mBEEF run on In4Al4N2As5P (space group Cm) (remark: doubtful: it includes the strain energy of another functional's geometry) finished: formation energy referenced to the Amm2 phases of In2Al2NAs3 and In2Al2NP3 = 3.655 meV atom⁻¹
DFT (PBEsol) run on CrPt9Cu2 (space group P4/mmm, tetragonal) finished: a-axis length = 3.848 Å, lattice parameter c = 11.54 Å
vdW-DF3-opt1 run on Ag4Al7 (1 0 0) (space group C2/m, monoclinic), 9.1 Å thick (remark: doubtful: it includes the strain energy of another functional's geometry) finished: γ_surf = 1.0 J/m^2
DFT (PBEsol) run on MgLa2Y (space group P4mm, tetragonal) finished: C13 = 28.82 GPa, C33 = 41.81 GPa, C44 = 34.92 GPa, Poisson's ratio (Hill) = 0.237, longitudinal wave speed cL in a polycrystal = 3.416 km/s, polycrystalline transverse sound velocity = 2.006 km/s
r2SCAN+SOC run on Pt3Cu4 (space group I4/mmm, tetragonal) (remark: doubtful: it includes the strain energy of another functional's geometry) finished: formation energy = -0.1 eV atom⁻¹
DFT (LDA) run on BiSbSe2Te (space group P21/m, monoclinic), nanosheet, 2-layer stack finished: cleavage energy Ecl = 0.3 J/m^2
HISS run on NiTeO (space group P4/nmm, tetragonal), substitutional N impurity at the O site (N_O), 12.5% N doping (remark: doubtful: it relaxed to a cell whose proportions differ from the given one's by over 8%) finished: density of states N(E) averaged over approximately EF ± 0.4 eV = 0.155 states/eV per atom
DFT (LDA) run on keatite (silicon(IV) oxide) (space group P43212, tetragonal), substitutional Pd impurity at the Si site (Pd_Si) (site 1 of 2), 1/12 substitution (remark: doubtful: it includes the strain energy of another functional's geometry) finished: substitutional energy = 10.7 eV
DFT (r2SCAN) run on In2GaPAs2 (space group Pm) finished: longitudinal wave speed cL in a polycrystal = 4.655 km/s, polycrystalline transverse sound velocity = 2.612 km/s, elastic-constant Debye temperature TD = 293.7 K
WC run on CdHg3Zn2S6 (space group P3m1, trigonal), substitutional Au impurity at the Zn site (Au_Zn) (site 2 of 2), 1/6 substitution finished: calculated max. energy gap near EF = 0.384 eV, calculated HOMO-LUMO energy gap ΔEHL = 0.000 eV
PET-OMAD-S (machine-learned potential) run on Nb2Se3Te (space group P-6m2, hexagonal), neutral vacancy on the Te sublattice (V_Te), relative to the pure elements, supercell of 36 atoms (remark: doubtful: it includes the strain energy of another functional's geometry) finished: defect formation enthalpy ΔHf = 1.4 eV
r2SCAN+SOC run on Ti5TaIn4 (space group P4/mmm, tetragonal), neutral vacancy on the Ta sublattice (V_Ta), supercell size: 40 atoms finished: density of states N(E) averaged over approximately EF ± 0.4 eV = 0.863 states/eV per atom
DFT (r2SCAN) run on CoSn4 (0 0 1) (space group I41/acd, tetragonal), 11.5 Å thick (remark: doubtful) finished: density of states N(E) averaged over approximately EF ± 0.2 eV = 0.577 states/eV per atom
DFT (PBEsol) run on Pb2CdSTe2 (space group P-3m1, trigonal) finished: cell volume per atom = 29 Å³ per atom
vdW-DF2 run on AgCu5Zn4 (space group P4/mmm, tetragonal), substitutional Mg impurity at the Ag site (Mg_Ag), 1/4 substitution (remark: doubtful: it relaxed to a cell whose proportions differ from the given one's by over 8%) finished: density of states N(E) averaged over approximately EF ± 0.4 eV = 0.290 states/eV per atom
MS-PBEl run on ScIn2Ga2N5 (space group R3m, rhombohedral) finished: calculated max. energy gap near EF = 0.681 eV, calculated HOMO-LUMO energy gap ΔEHL = 0.681 eV
r2SCAN+SOC run on CaZr5N6 (0 1 0) (space group C2/m, monoclinic), 9.7 Å thick finished: E_vac − EF = 2.6 eV
DFT (r2SCAN) run on L10 VIr (space group P4/mmm, tetragonal), substitutional Al impurity at the vanadium site (Al_V), 1/16 substitution finished: a-axis length = 2.749 Å, lattice parameter c = 3.613 Å, mean distance between the dopant and its 12 nearest neighbours = 2.710 Å, change in average atomic volume = 0.082 %
HSE12s run on CaCu2GeSe4 (1 0 0) (space group I-42m, tetragonal), 12.2 Å thick finished: ionization energy = 5.7 eV
DFT (PBEsol) run on BaAl2Ge2 (1 0 0) (space group I4/mmm, tetragonal), 8.5 Å thick finished: γ_surf = 0.8 J/m^2
PET-OMat-S (machine-learned potential) run on Ir4Pt5 (space group I4/mmm, tetragonal) finished: formation energy = 0.1 eV atom⁻¹
DFT (r2SCAN) run on MoSi2-type Cr2Al, substitutional Ni impurity at the Cr site (Ni_Cr), 1/18 substitution finished: density of states N(E) averaged over approximately EF ± 0.4 eV = 0.660 states/eV per atom
DFT (r2SCAN) run on TiTaMoIr (1 1 0) (space group F-43m, cubic), 6.6 Å thick finished: average nearest-neighbour interatomic distance = 2.662 Å, z_max − z_min of the slab's atomic positions = 4.451 Å, shortest nearest-neighbor distance = 2.607 Å
DFT (LDA) run on Nb2WMo (space group Fm-3m, cubic) finished: density of states N(E) averaged over approximately EF ± 0.2 eV = 0.587 states/eV per atom, average band velocity magnitude at EF = 8.115 10⁵ m/s